{"formula": "hexagonal WAs₂", "sg": "No. 194", "xc": "PBE", "mean atomic volume [Å3/atom]": 20}